First-principles data

| formula | case | theory | remark | result |
|---|---|---|---|---|
| elementary step TaH₂* → TaH* + H* on the N-terminated (101̄1) surface of ε-phase TaN | - | rev-vdW-DF2 | this method missed its lab check; no saddle, as the path falls straight to the products | ΔE_max of the proposed path vs. adsorbed reactant 0.43 eV |
| cleavage of Pt(CH₃)₃* into Pt(CH₃)₂* and CH₃* on PtSi(011) terminated by Si (axis convention b < a < c) | - | rev-vdW-DF2 | this method missed its lab check; no saddle was found on the path | ΔE_max of the proposed path vs. adsorbed reactant 0.00 eV |
| RhCl₂(ads) → RhCl(ads) + Cl(ads) on Si-terminated RhSi(011) (MnP type, axes b < a < c) | - | rev-vdW-DF2 | this method missed its lab check; no saddle was found on the path; the top lies below the separated reactants or products | ΔE_max of the proposed path vs. adsorbed reactant -0.03 eV |
| the reaction AlH3Br* → AlH3* + Br* on Mo(110) | - | RPBE//rev-vdW-DF2 | a bond is so stretched that an adsorbate may be little more than its pieces; no saddle, as the path falls straight to the products; further bonds break past the saddle | ΔE_max of the proposed path vs. adsorbed reactant 0.12 eV |
| surface reaction Al(CH₃CH(CH₂)CH₃)(CH₃O)(ads) → Al(CH₃O)(ads) + CH₃CH(CH₂)CH₃(ads) on the Al termination of Al₃Ta(110) | - | r2SCAN+rVV10//rev-vdW-DF2 | the same calculation in rev-vdW-DF2 missed its lab check; no saddle, and the path may rise further | ΔE_max of the proposed path vs. adsorbed reactant 1.18 eV |
| reaction IrO(Cp)* → IrO* + (Cp)* on Ir(211) | - | RPBE//rev-vdW-DF2 | no saddle, as the path falls straight to the products | ΔE_max of the proposed path vs. adsorbed reactant 0.02 eV |
| reaction Al(CH3CH(CH2)CH3)2(Cp)* → Al(CH3CH(CH2)CH3)2* + (Cp)* on Al-terminated γ-TiAl(110) | - | r2SCAN+rVV10//rev-vdW-DF2 | the same calculation in rev-vdW-DF2 missed its lab check; no saddle was found on the path; the slab's lower magnetic state isn't used; the top lies below the separated reactants or products | ΔE_max of the proposed path vs. adsorbed reactant -0.02 eV; apparent barrier along the proposed path, referenced to the gas-phase reactant -0.98 eV |
| elementary step SiBr₂I₂* + * → SiBrI₂* + Br* on Mo₃Si(110) with Si termination | - | rev-vdW-DF2 | this method missed its lab check; no saddle, and the path may rise further | ΔE_max of the proposed path vs. adsorbed reactant 0.24 eV; apparent barrier along the proposed path, referenced to the gas-phase reactant -2.10 eV |
| surface reaction Ru(CH₃C(CH₂)CHC(CH₂)CH₂)_ads → Ru_ads + CH₃C(CH₂)CHC(CH₂)CH₂_ads on Ru(101̄5) | - | optB88-vdW//rev-vdW-DF2 | the same calculation in rev-vdW-DF2 missed its lab check; an earlier saddle may be higher; no saddle, and the path may rise further | ΔE_max of the proposed path vs. adsorbed reactant 0.58 eV |
| the reaction Co(CO)2* → Co(CO)* + CO* on Co/Si-terminated CoSi(100) | - | RPBE//rev-vdW-DF2 | no saddle was found on the path | ΔE_max of the proposed path vs. adsorbed reactant 0.32 eV |
| surface reaction SiH₂OH(a) → SiHOH(a) + H(a) on the Si termination of hexagonal MoSi₂(101̄1) | - | optB88-vdW//rev-vdW-DF2 | the same calculation in rev-vdW-DF2 missed its lab check; the surface itself rearranges; no saddle was found on the path | ΔE_max of the proposed path vs. adsorbed reactant 0.16 eV |
| elementary step SiHBr₂* + * → SiHBr* + Br* on tetragonal WSi₂(112) with Si termination | - | optB88-vdW//rev-vdW-DF2 | the same calculation in rev-vdW-DF2 missed its lab check; no saddle, as the path falls straight to the products | ΔE_max of the proposed path vs. adsorbed reactant 0.07 eV |
| the reaction Ti(CH3CH(CH3)O)4(NH3)* → Ti(CH3CH(CH3)O)4* + NH3* on N/Ti-terminated TiN(100) | - | RPBE//rev-vdW-DF2 | no saddle was found on the path; the top lies below the separated reactants or products | ΔE_max of the proposed path vs. adsorbed reactant -0.10 eV |
| Rh(PF₃)₃* dissociation into Rh(PF₃)₂* and PF₃* on Rh(111) | - | r2SCAN+rVV10//rev-vdW-DF2 | the same calculation in rev-vdW-DF2 missed its lab check; a bond is so stretched that an adsorbate may be little more than its pieces; the path may not begin at the reactant's pose; no saddle, as the path falls straight to the products; the slab's lower magnetic state isn't used | ΔE_max of the proposed path vs. adsorbed reactant 0.13 eV |
| the reaction SiH2I2* → SiHI2* + H* on Si-terminated TaSi2(10-12) | - | rev-vdW-DF2 | this method missed its lab check; it probably has a faster way to split; no saddle was found on the path | ΔE_max of the proposed path vs. adsorbed reactant 0.02 eV; apparent barrier along the proposed path, referenced to the gas-phase reactant -1.14 eV |
| the reaction SiI3* → SiI2* + I* on Si-terminated ZrSi2(021) (axes c < a < b) | - | optB88-vdW//rev-vdW-DF2 | the same calculation in rev-vdW-DF2 missed its lab check; no saddle, as the path falls straight to the products; the top lies below the separated reactants or products | ΔE_max of the proposed path vs. adsorbed reactant -0.02 eV |
| the reaction PF3* → PF2* + F* on Al/Ir-terminated IrAl(110) | - | rev-vdW-DF2 | this method missed its lab check; no saddle, as the path falls straight to the products | ΔE_max of the proposed path vs. adsorbed reactant 0.22 eV; apparent barrier along the proposed path, referenced to the gas-phase reactant -1.76 eV |
| the reaction Co(tmeda)Cl* → Co(tmeda)* + Cl* on Si-terminated CoSi2(111) | tmeda: tetramethylethylenediamine | optB88-vdW//rev-vdW-DF2 | the same calculation in rev-vdW-DF2 missed its lab check; no saddle was found on the path | ΔE_max of the proposed path vs. adsorbed reactant 0.13 eV |
| cyclopentadienyl detachment step on Al–Rh-terminated RhAl(110) (Al(CH₃CH(CH₂)CH₃)2(Cp)* → Al(CH₃CH(CH₂)CH₃)2* + (Cp)*) | - | RPBE//rev-vdW-DF2 | no saddle was found on the path | ΔE_max of the proposed path vs. adsorbed reactant 0.00 eV; apparent barrier along the proposed path, referenced to the gas-phase reactant -0.08 eV |
| Al(CH₃)Cl₂* dissociation into AlCl₂* and CH₃* on Ni(111) | - | rev-vdW-DF2 | this method missed its lab check; a bond is so stretched that an adsorbate may be little more than its pieces; no saddle, as the path falls straight to the products | ΔE_max of the proposed path vs. adsorbed reactant 0.23 eV |
| loss of one H atom from adsorbed AlH(CH₃) to the Al/Sc-terminated Al₃Sc(111) surface, leaving Al(CH₃)* and H* | - | r2SCAN+rVV10//rev-vdW-DF2 | the same calculation in rev-vdW-DF2 missed its lab check; no saddle was found on the path | ΔE_max of the proposed path vs. adsorbed reactant 0.31 eV |
| surface reaction CoH(PF₃)₂_ads → CoH(PF₃)_ads + PF₃_ads at the Al/Co-terminated (110) surface of CoAl | - | RPBE//rev-vdW-DF2 | the program warned about an electronic state; no saddle, as the path falls straight to the products; the top lies below the separated reactants or products | ΔE_max of the proposed path vs. adsorbed reactant -0.17 eV |
| reaction Cu(Me-amd)* → Cu* + Me-amd* on Al-terminated θ-CuAl2(001) | Me-amd: N,N'-dimethylacetamidinate | rev-vdW-DF2 | this method missed its lab check; no saddle, as the path falls straight to the products | ΔE_max of the proposed path vs. adsorbed reactant 0.35 eV; apparent barrier along the proposed path, referenced to the gas-phase reactant -4.07 eV |
| reaction Ni(CH3N(CH3)CH2C(CH3)O)(dmap)* → Ni(dmap)* + CH3N(CH3)CH2C(CH3)O* on Al/Ni-terminated NiAl(110) | dmap: 1-dimethylamino-2-propoxide | optB88-vdW//rev-vdW-DF2 | the same calculation in rev-vdW-DF2 missed its lab check; close to its periodic image, so may depend on the cell's size; no saddle was found on the path | ΔE_max of the proposed path vs. adsorbed reactant 0.27 eV |